Calculations on Ca₃Mn₂NiSi₃ (P4/nmm, #129) with r2SCAN yield a crystallographic density D_x of 3.46 g/cm³, an E_compound − E_competing phases of 10 meV per atom, a cohesive energy (E_coh) of 4.02 eV atom⁻¹ and a total density of states (TDOS) at E_F of 0.34 per eV per atom.
With r2SCAN, we obtain for B2 ScPt (Pm-3m) (no spin) a crystallographic density D_x of 11.25 g/cm³, a cohesive energy (E_coh) of 6.16 eV atom⁻¹ and a total density of states (TDOS) at E_F of 0.543 per eV per atom.
With PBE, we obtain for Ir₃Pd₂Si₃ (Pbam, #55) a crystallographic density D_x of 12.87 g/cm³, an E_compound − E_competing phases of 155 meV per atom, a cohesive energy (E_coh) of 5.88 eV atom⁻¹ and a total density of states (TDOS) at E_F of 0.43 per eV per atom.
With r2SCAN, we obtain for Cs₃TlF₆ (R-3, #148) a crystallographic density D_x of 5.05 g/cm³, an E_compound − E_competing phases of -13 meV per atom and a cohesive energy (E_coh) of 3.59 eV atom⁻¹.